First-principles data

r2SCAN gives an O atom (bonded to 3 Ga at 1.84 to 1.89 Å) (the lower in coupling of 2 such) in amorphous Ga-Zn oxide (Ga:Zn = 2:1) (defect-free, quenched sample 3) (remark: such values missed their lab check; a learned potential made the glass) an electric quadrupole coupling constant C_Q of the O-17 nucleus of 5.49 MHz and an EFG asymmetry parameter η of 0.19. r2SCAN predicts that an O atom (bonded to 3 Ga; 2.67 Å from the defect) at an O vacancy (charge +2; the missing O was bonded to 1 In and 2 Ga; nearest metals In at 1.9 Å, Ga at 2.0 Å, Ga at 2.6 Å, Ga at 2.7 Å and In at 3.3 Å) in amorphous In-Ga oxide (In:Ga = 1:5) (remark: such values missed their lab check; a learned potential made the glass; includes a lasting rearrangement of the glass) has an electric quadrupole coupling constant C_Q of the O-17 nucleus of 5.67 MHz and an EFG asymmetry parameter η of 0.20. PBE0-D3(BJ)//ωB97X-D3(BJ) gives WF6 + PH3 → W(PH2)F5 + HF (gas-phase protonolysis) (remark: the same calculation in ωB97M-V missed its lab check on transition metals' reaction enthalpies) a ΔH of reaction at 298 K of 128.8 kJ mol⁻¹. PBEsol predicts that RP Ba5Ti4O13 (stress-free, space group Fmm2, the ideal Ruddlesden-Popper cell's axes a ≤ b) (remark: not checked against measurements) has an average polar displacement of Ti along a of 0.101 Å, a mean polar displacement Δ_Ti along b of 0.101 Å and a mean Ti polar displacement ⟨uc⟩ of 0.000 Å. G0W0@ωB97X-D3(BJ)//ωB97X-D3(BJ) gives gaseous SeMe(NiPr2) (name: (diisopropylamido)(methyl)selenium) an ionization energy of occupied level 7, counted from the highest, degenerate levels grouped of 12.6 eV, an ionization energy of occupied level 8, counted from the highest, degenerate levels grouped of 12.7 eV, an ionization energy of occupied level 9, counted from the highest, degenerate levels grouped of 13.5 eV, an ionization energy of occupied level 10, counted from the highest, degenerate levels grouped of 13.8 eV, an ionization energy of occupied level 11, counted from the highest, degenerate levels grouped of 14.4 eV and an ionization energy of occupied level 12, counted from the highest, degenerate levels grouped of 14.9 eV. rev-vdW-DF2 predicts that CoH(PF3)4* → Co(PF3)4* + H* on Co/Si-terminated CoSi(100) with 2.6 preadsorbed PF3 per nm² (in-plane cell area 1.56 nm²) (remark: this method missed its lab check on clean surfaces' barriers) has a transition-state energy relative to the adsorbed reactant of 0.63 eV and an apparent activation energy relative to the gas-phase reactant of -0.15 eV. ωB97M-V//ωB97X-D3(BJ) predicts that the gas-phase ion-pair formation e⁻ + Sn(OEt)4 → Sn(OEt)3⁻ + OEt⁺ (rearranged) + e⁻ (remark: not checked against measurements) has a thermodynamic threshold (T = 0 K) of 6.27 eV. r2SCAN ΔSCF gives Ca on La's site next to Si on Al's site in rhombohedral LaAlO3 (R-3c) (charge 0, atom: Ca with 12 O at 2.49 to 2.88 Å, part of the defect) (remark: such values missed their lab check, which had only other elements) a ΔEB(Ca 2p) relative to Ca_La (q = -1) of 0.11 eV, a Ca 2p initial-state CLS vs. Ca_La (q = -1) of 0.09 eV and a core-hole screening contribution to the Ca 2p binding-energy shift with respect to substitutional Ca_La with charge -1 of 0.02 eV. RPBE//rev-vdW-DF2 gives SiHCl2 adsorbed on Si-terminated CoSi2(111) precovered with 2.7 Me-amd per nm² (1.49 nm² cell, Me-amd: N,N'-dimethylacetamidinate) (remark: the same calculation in rev-vdW-DF2 missed its lab check on clean surfaces; the layer has a lower arrangement that the search missed; the clean surface's cell may differ in width) a coverage-induced change in adsorption energy from the clean surface (positive if weaker) of 0.56 eV. r2SCAN+rVV10//rev-vdW-DF2 gives Ti(N(CH3)2)2Cl2 adsorbed on Al-terminated γ-TiAl(110) precovered with 7.3 CH3 per nm² (in-plane cell area 1.37 nm²) (remark: the same calculation in rev-vdW-DF2 missed its lab check on clean surfaces; the surface itself rearranges; the layer rearranges into a lower form than its reference; an adsorbed state may be short-lived; the slab's lower magnetic state isn't used; it binds differently on the clean surface) a coverage-induced change in adsorption energy from the clean surface (positive if weaker) of 1.98 eV. one-shot HSE06 on r2SCAN+rVV10 orbitals and geometries predicts that a free-standing (001) film of 6 cation layers cut from monoclinic (P21/c) HfO2 (2×1 cell, bare, doped with 1 Ba for Hf and 1 O vacancy per 53 Å² cell, dopants in the outermost cation layer) (remark: not checked against measurements; includes a lasting rearrangement of the host) has a solution energy per Ba from rock-salt (B1) BaO, precipitating monoclinic HfO2 of -1.686 eV per Ba. r2SCAN-D4/SMD//B3LYP-D4 gives aqueous-phase scission of the indium–nitrogen bond in In(NH2)2(NH3)-NHIn(NH2)2(NH3) (a molecular model for InN) by the OH⁻ ion (3 additional explicit water molecules, 1 M etchant, hydrolysis) (remark: this method missed its lab check; the change with temperature is unreliable; the metal has fewer neighbors than in many solids, so may react far more easily than its film; the metal may hold too few waters; ωB97M-V's barriers on metals are below measured ones; forms with a further bridge, which can be much lower, were left out) a log₁₀(k_TST/s⁻¹) per bond (80 °C, [etchant] = 1 M) of 6.4.